Computed values

| Formula | Space group | Case | Method | Remark | Surface energy per unit area [J/m^2] |
|---|---|---|---|---|---|
| Fe3Ni | Immm | (010) surface, 9.8 Å film | DFT (PBEsol) | - | 2.55 |
| As2AuCs3K2 | R-3m | (11-20) slab, 8.9 Å thick film | HSE06 hybrid DFT | doubtful: it includes the strain energy of another functional's geometry | 0.31 |
| Pb2SeTe | I41/amd | (101) slab, 11.2 Å thick film | PET-MAD-S 1.6 (machine-learned potential) | - | 0.21 |
| Sr | Im-3m | (111) slab, 5.4 Å thick film | PBEsol+D3(BJ) | doubtful: it includes the strain energy of another functional's geometry | 0.50 |
| Al2In2N3P | P3m1 | (11-20) slab, 5.1 Å thick film | r2SCAN meta-GGA | - | 0.79 |
| In2O3 | R-3 | (11-20) slab, 8.3 Å thick film | DFT-LDA | doubtful: it includes the strain energy of another functional's geometry | 1.43 |
| AgAuPtZn | P4mm | (110) slab, 6.1 Å thick film | PET-MAD-S 1.6 (machine-learned potential) | - | 1.32 |
| CHf6N2 | P-31m | (11-20) slab, 5.6 Å thick film | HSE06 hybrid DFT | doubtful: it includes the strain energy of another functional's geometry | 2.65 |
| SiTaZr | I4/mmm | (001) slab, 21.9 Å thick film | DFT-LDA | doubtful: it includes the strain energy of another functional's geometry | 1.98 |
| NiSb2Sn | P3m1 | (11-20) slab, 8.2 Å thick film | BLYP | - | 0.12 |
| TaPt2 | I4/mmm | (001) surface, 16.8 Å film | r2SCAN+SOC | - | 2.46 |
| C2InNb4P | P-6m2 | (11-20) slab, 8.0 Å thick film | HSE06 hybrid DFT | doubtful: it includes the strain energy of another functional's geometry | 2.58 |
| AuNiTi2 | P4mm | (110) slab, 8.9 Å thick film | BEEF-vdW | doubtful: it includes the strain energy of another functional's geometry | 1.60 |
| PdTa8 | I4/mmm | (100) slab, 9.6 Å thick film | MACE-MPA-0 (machine-learned potential) | - | 2.78 |
| AlCuMo2Ru4 | R-3m | (11-20) slab, 6.4 Å thick film | r2SCAN meta-GGA | - | 2.71 |
| xenotime HoO4P | - | (110) slab, 4.9 Å thick film | r2SCAN+SOC | doubtful: it includes the strain energy of another functional's geometry | 0.74 |
| Cl2CuFRb | I4/mcm | (100) slab, 3.6 Å thick film | r2SCAN+D4 | - | 0.29 |
| AgC2Nb4Sn | P-6m2 | (11-20) slab, 7.9 Å thick film | HISS | doubtful: it includes the strain energy of another functional's geometry | 2.26 |
| Al3TaTi2 | Cmmm | (010) slab, 11.9 Å thick film | r2SCAN meta-GGA | - | 1.72 |
| BaCa3Se4 | P4/mmm | (110) slab, 15.3 Å thick film | HSE06 hybrid DFT | - | 0.27 |
| GeSn4Te5 | R-3m | (11-20) slab, 6.6 Å thick film | DFT (PBEsol) | doubtful: the cells may differ in a second way, such as a distortion that only some of them made, so their differences needn't come from the stated change | 0.46 |
| BaPt4Si4 | I4/m | (100) slab, 16.9 Å thick film | r2SCAN meta-GGA | - | 1.27 |
| GaPd8Te2 | P-1 | (010) slab, 12.0 Å thick film | r2SCAN meta-GGA | - | 0.95 |
| AlAu2La2 | P4/mbm | (100) slab, 11.8 Å thick film | r2SCAN+D3(BJ)+SOC | doubtful: it includes the strain energy of another functional's geometry | 1.38 |
| RuVW | P4/nmm | (100) slab, 4.5 Å thick film | optB88-vdW | doubtful: it includes the strain energy of another functional's geometry | 3.31 |
| GeN2Sr | P21/c | (001) slab, 10.5 Å thick film | DFT (PBEsol) | - | 1.23 |
| YNi4ZnSn2 | R-3m | (11-20) surface, 6.3 Å film | SevenNet-0 (machine-learned potential) | - | 1.06 |
| Mo4Nb5Ru | P4/mmm | (110) slab, 9.0 Å thick film | DFT (PBEsol) | - | 2.79 |
| AgInTi | C2/m | (100) slab, 7.1 Å thick film | DFT (PBEsol) | - | 1.32 |
| Al4RhRu3 | I4/mmm | (100) slab, 6.3 Å thick film | HSE06 hybrid DFT | doubtful: it includes the strain energy of another functional's geometry | 2.45 |
| CsGaHg2Te4 | I222 | (001) slab, 14.1 Å thick film | DFT (PBEsol) | - | 0.12 |
| AtH4N | P-43m | (110) slab, 9.2 Å thick film | SG4 | doubtful: it includes the strain energy of another functional's geometry | 0.12 |